Calculated properties

bare amorphous Al₂O₃ substrate, surface Al atom (bonded to 4 O, and to Cl of the adsorbate; 1.0 Å below the adsorbate-free surface's top heavy atom) beside intact adsorbed ZrCl4, surface coverage 0.90 nm⁻² | r²SCAN on r²SCAN+rVV10 geometries (remark: one small patch, and a learned potential made the glass; at best metastable, as a reacted form is lower) | net Bader charge of the aluminum atom in the ground state: 2.48 e | final-state Bader charge of Al, including the core-hole charge: 2.85 e
pristine Al(111), surface Al atom (bonded to 8 Al, and to N of the adsorbate; level with the adsorbate-free surface's top heavy atom; one of 2 alike) beside the adsorbed product of the step N2H4 → NHNH2* + H* (N2H4 dissociates at a bond to H), surface coverage 0.91 nm⁻² | r²SCAN on r²SCAN+rVV10 geometries (remark: the product may have lower forms) | net Bader charge of the aluminum atom in the ground state: 0.42 e | final-state Bader charge of Al, including the core-hole charge: -0.89 e | initial-state Al 2p3/2 CLS range over like atoms (max − min): 0.05 eV
bare, unpassivated (101̄0) AlN, surface Al atom (bonded to 3 N, and to N of the adsorbate; 0.1 Å above the adsorbate-free surface's top heavy atom) beside intact adsorbed SiH3(NMe2), surface coverage 1.08 nm⁻² | r²SCAN on r²SCAN+rVV10 geometries (remark: at best metastable, as a reacted form is lower) | net Bader charge of the aluminum atom in the ground state: 2.39 e | final-state Bader charge of Al, including the core-hole charge: 2.60 e